DFT results

K3Mg4Ga4(NO)F24·H2O [P1] | r²SCAN | atomic volume: 13.6 Å³/atom
cubic MoSi [P213, #198] | r²SCAN | atomic volume: 14.3 Å³/atom
monoclinic Bi2ZnZrO6 [Pc, #7] | r2SCAN+rVV10 | atomic volume: 14.6 Å³/atom
rhombohedral Sc4ZrN2 [R3m, #160] | r²SCAN | atomic volume: 17.1 Å³/atom
α-ferric oxide [R-3c, #167] | r2SCAN+U | maximum local moment m_max: 3.89 μB | spontaneous magnetization: 0.00 T | FM stabilisation energy against the most favourable competing order: -253.8 meV per magnetic atom [expt.: ordered moment 5 μB (α, corundum, for Fe, approximate, neutron diffraction), saturation magnetisation 0.00314 T (hematite (α), approximate, weak ferromagnetism)]
O1-NiO2 [P-3m1] | r²SCAN | net spin moment: 0.00 Bohr magnetons per atom
SrMo2O6 [Pbcn] | r²SCAN (remark: the magnetic order is undecided) | maximum local moment m_max: 0.45 μB | spontaneous magnetization: 0.20 T | FM stabilisation energy against the most favourable competing order: 0.0 meV per magnetic atom
RbK2P [Fm-3m], (111) surface | r²SCAN | E_surf: 0.21 J m-2